Computed values

a-In-Zn-O (cation ratio In:Zn = 2:1), In atom (bonded to 6 O; to 5 O without the defect; 2.79 Å from the defect) at interstitial H (charge +1; as a hydroxyl; nearest metals Zn at 2.4 Å, In at 2.8 Å, In at 2.8 Å, In at 2.9 Å and In at 3.2 Å) by r2SCAN meta-GGA (remark: not checked against measurements; a learned potential made the glass; without the cell's charged background, about 0.2 eV higher per unit of positive charge; with the core hole its sign may differ) → initial-state In 1s binding-energy shift (relative to its element's mean in the defect-free film) 0.24 eV, initial-state In 1s binding-energy shift (relative to the same atom without the defect) 0.09 eV
HfN (Fm-3m), Bi on N's site, rich limits set by the pure elements or spontaneous vacancies, ignoring other compounds by RPBE on r2SCAN geometries (remark: not checked against measurements) → solution energy (Hf-rich, Bi from bulk Bi) 8.76 eV, solution energy (N-rich, Bi from bulk Bi) 9.52 eV
alpha-AlF3 (R-3c, rhombohedral), Ag interstitial (Ag_i), Δμi = 0 for all elements, relative to the elemental phases by HSE06 hybrid DFT (remark: a lower state may be missing; not checked against measurements) → formation energy with Fermi level in mid gap 2.66 eV, most stable charge with Fermi level in mid gap 1 e, formation energy with Fermi level at valence band top (charge +2) -3.73 eV, formation energy with Fermi level at valence band top (charge +1) -2.61 eV
bare GaAs(110), F atom (bonded to Ga of the surface; F-surface Ga 1.76 Å) of reacted NF3 (split into FN (on As and Ga) and 2 × F (on Ga)), coverage 0.74 per nm² by r2SCAN on r2SCAN+rVV10 geometries (remark: other products may be lower) → Bader charge of F (ground state) -0.71 e, Bader charge of F (with the core hole, counting its charge) 0.01 e, adsorbate's gain of Bader electrons with the core hole (which overstates the charge transfer) 0.29
a-In-Ga-O (cation ratio In:Ga = 1:5), Ga atom (bonded to 4 O; 2.81 Å from the defect) at interstitial H (charge +1; as a hydroxyl; nearest metals Ga at 2.5 Å, Ga at 2.6 Å, In at 2.8 Å, Ga at 2.8 Å and Ga at 2.8 Å) by r2SCAN meta-GGA (remark: not checked against measurements; a learned potential made the glass; includes a lasting rearrangement of the glass; without the cell's charged background, about 0.2 eV higher per unit of positive charge; with the core hole its sign may differ) → initial-state Ga 1s binding-energy shift (relative to its element's mean in the defect-free film) 0.16 eV, initial-state Ga 1s binding-energy shift (relative to the same atom without the defect) 0.07 eV
alpha-quartz SiO2, pair made of a F atom occupying an O lattice site and the H interstitial (F_O–H_i), spin state with total moment 1 μB for defect charge +1 and 0 μB for defect charge 0 by HISS (remark: one charge is never the lowest (negative U); such values missed their lab check) → vertical emission energy if radiative (electron capture at charge +1) 2.62 eV, vertical photoionization energy (hole release from charge +1) 6.35 eV
Al-terminated NiAl(100) surface with one Al atom at 5.7 Å depth replaced by Ag by rev-vdW-DF2 (remark: this method missed its lab check on pure metals; the clean slab may be magnetic) → substitution energy (Ag taken from solid Ag, Al returned to solid Al) 1.69 eV
SiH3-SiH3 silicon cluster model with its Si-Si bond oxidized by HO2⁻ in aqueous solution, etchant 1 mol dm⁻³, 1 additional explicit solvent water, stepwise oxidation by DLPNO-CCSD(T)/CBS//B3LYP-D4 plus ωB97M-V/SMD solvation (remark: this method missed its lab check; the change with temperature is unreliable; with so few waters the barrier may be far off) → log10 of the Eyring rate per bond in s⁻¹ (80 °C, 1 mol/L of etchant) 7.2